Computed values

the Mo atom adsorbed on the (110) surface of bcc Mo (ideal cut) was studied in PBEsol + transition-state theory with r2SCAN vibrations (remark: the same calculation in r2SCAN missed its lab check), where its log10 of the defect's own diffusion coefficient in cm²/s at 300 °C (along [001]) equals -8.1, its log10 of the surface mass-transport diffusivity δD in cm³/s at 100 °C (along [001]) equals -35.4, its log10 of the surface mass-transport diffusivity δD in cm³/s at 300 °C (along [001]) equals -26.6 and its log10 of the surface mass-transport diffusivity δD in cm³/s at 400 °C (along [001]) equals -24.1.
Within RPBE + transition-state theory with r2SCAN vibrations, a native Si interstitial in CaSi [Cmcm] (remark: the same calculation in r2SCAN missed its lab check on diffusion in compounds; a lower path may exist) is found to have a log10 of the defect's own diffusion coefficient in cm²/s at 300 °C (along a) of -7.5.
Hf_Si-V_Si pair in HfSi [Pnma] was studied in RPBE + transition-state theory with r2SCAN vibrations (remark: the same calculation in r2SCAN missed its lab check on diffusion in compounds), where its log10 of the defect's own diffusion coefficient in cm²/s at 300 °C (along c) equals -29.0.
Zr_Al-V_Al pair in Al3Zr4 [P6/mmm] was studied in PBEsol + transition-state theory with r2SCAN vibrations (remark: the same calculation in r2SCAN missed its lab check on diffusion in compounds; a lower path may exist), where its log10 of the defect's own diffusion coefficient in cm²/s at 300 °C (along c) equals -49.6.
the Ni vacancy on Al/Ni-terminated D513 Ni2Al3(11-20) (ideal cut) was studied in PBEsol + transition-state theory with r2SCAN vibrations (remark: the same calculation in r2SCAN missed its lab check on pure metals' adatoms; a lower path may exist; this ideal face wouldn't be stable in equilibrium), where its log10 of the defect's own diffusion coefficient in cm²/s at 300 °C (along [001]) equals -18.5, its log10 of the surface mass-transport diffusivity δD in cm³/s at 100 °C (along [001], stoichiometric crystal) equals -38.1, its log10 of the surface mass-transport diffusivity δD in cm³/s at 300 °C (along [001], stoichiometric crystal) equals -27.9 and its log10 of the surface mass-transport diffusivity δD in cm³/s at 400 °C (along [001], stoichiometric crystal) equals -25.1.
Within PBEsol + transition-state theory with r2SCAN vibrations, the Si adatom on the mixed Rh/Si-terminated RhSi(010) surface (MnP structure) (ideal cut) (remark: the same calculation in r2SCAN missed its lab check on pure metals' adatoms) is found to have a log10 of the defect's own diffusion coefficient in cm²/s at 300 °C (across [100]) of -12.5, a log10 of the surface mass-transport diffusivity δD in cm³/s at 100 °C (across [100], stoichiometric crystal) of -31.1, a log10 of the surface mass-transport diffusivity δD in cm³/s at 300 °C (across [100], stoichiometric crystal) of -23.6 and a log10 of the surface mass-transport diffusivity δD in cm³/s at 400 °C (across [100], stoichiometric crystal) of -21.5.
Within RPBE + transition-state theory with r2SCAN vibrations, the Al vacancy on fcc Al(331) (ideal cut) (remark: the same calculation in r2SCAN missed its lab check on pure metals' adatoms) is found to have a log10 of the defect's own diffusion coefficient in cm²/s at 300 °C (along [-110]) of -7.0.
the Ni vacancy on the Si-terminated (101) surface of MnP-type NiSi (top atoms shifted to the lowest form found in the cut's own cell) was studied in RPBE + transition-state theory with r2SCAN vibrations (remark: the same calculation in r2SCAN missed its lab check on pure metals' adatoms; a lower path may exist; may depend on the cell's size; this form of the face wouldn't be stable in equilibrium), where its log10 of the defect's own diffusion coefficient in cm²/s at 300 °C (along [010]) equals -15.2.
the Os vacancy on Al-terminated CsCl-type OsAl(100) (ideal cut, lowest-energy termination) was studied in r2SCAN + transition-state theory with r2SCAN vibrations (remark: this method missed its lab check on pure metals' adatoms; uses lower magnetic states in which it wasn't relaxed), where its log10 of the defect's own diffusion coefficient in cm²/s at 300 °C equals -25.5, its log10 of the surface mass-transport diffusivity δD in cm³/s at 100 °C (stoichiometric crystal) equals -59.0, its log10 of the surface mass-transport diffusivity δD in cm³/s at 300 °C (stoichiometric crystal) equals -41.1 and its log10 of the surface mass-transport diffusivity δD in cm³/s at 400 °C (stoichiometric crystal) equals -36.1.
Within r2SCAN + transition-state theory with r2SCAN vibrations, a native Ru interstitial in Al3Ru2 [I4/mmm] (remark: this method missed its lab check on diffusion in compounds; a lower path may exist; uses lower magnetic states in which it wasn't relaxed) is found to have a log10 of the defect's own diffusion coefficient in cm²/s at 300 °C (in the basal plane) of -5.4.
the Ta adatom on the mixed Si/Ta-terminated Ta2Si(110) surface (CuAl2 structure) (ideal cut, lowest-energy termination) was studied in RPBE + transition-state theory with r2SCAN vibrations (remark: the same calculation in r2SCAN missed its lab check on pure metals' adatoms; its lowest form is Ta on Si's site plus Si adatom; this ideal face wouldn't be stable in equilibrium), where its log10 of the defect's own diffusion coefficient in cm²/s at 300 °C (along [001]) equals -19.8, its log10 of the surface mass-transport diffusivity δD in cm³/s at 100 °C (along [001], stoichiometric crystal) equals -55.6, its log10 of the surface mass-transport diffusivity δD in cm³/s at 300 °C (along [001], stoichiometric crystal) equals -39.6 and its log10 of the surface mass-transport diffusivity δD in cm³/s at 400 °C (along [001], stoichiometric crystal) equals -35.1.
Pd vacancy in PdSi [Pnma] was studied in RPBE + transition-state theory with r2SCAN vibrations (remark: the same calculation in r2SCAN missed its lab check on diffusion in compounds), where its log10 of the defect's own diffusion coefficient in cm²/s at 300 °C (along b) equals -14.0.
Within RPBE + transition-state theory with r2SCAN vibrations, Al_Mo-V_Mo pair in Mo3Al8 [C2/m] (cell with β = 101°) (remark: the same calculation in r2SCAN missed its lab check on diffusion in compounds; a lower path may exist; uses lower magnetic states in which it wasn't relaxed; the path runs obliquely to this direction; an unusually large prefactor, for which the harmonic approximation is untested) is found to have a log10 of the defect's own diffusion coefficient in cm²/s at 300 °C (along c) of -45.1.
Within PBEsol + transition-state theory with r2SCAN vibrations, a native Pd interstitial in Pd2Si [P-62m] (remark: the same calculation in r2SCAN missed its lab check on diffusion in compounds; the vibrations may not be converged with the k-points; the crystal distorts easily, so it may depend on the cell; may be far off, as the crystal is nearly unstable) is found to have a log10 of the defect's own diffusion coefficient in cm²/s at 300 °C (in the basal plane) of -4.9.
Si_Ti-V_Ti pair in Ti5Si3 [P63/mcm] was studied in r2SCAN + transition-state theory with r2SCAN vibrations (remark: this method missed its lab check on diffusion in compounds; a lower path may exist; uses lower magnetic states in which it wasn't relaxed), where its log10 of the defect's own diffusion coefficient in cm²/s at 300 °C (in the basal plane) equals -26.3.
Within r2SCAN + transition-state theory with r2SCAN vibrations, the Si adatom on the Si termination of C40-NbSi2(10-10) (top atoms shifted to the lowest form found in the cut's own cell) (remark: this method missed its lab check on pure metals' adatoms) is found to have a log10 of the defect's own diffusion coefficient in cm²/s at 300 °C (across [010]) of -10.8, a log10 of the surface mass-transport diffusivity δD in cm³/s at 100 °C (across [010], stoichiometric crystal) of -25.3, a log10 of the surface mass-transport diffusivity δD in cm³/s at 300 °C (across [010], stoichiometric crystal) of -19.8 and a log10 of the surface mass-transport diffusivity δD in cm³/s at 400 °C (across [010], stoichiometric crystal) of -18.2.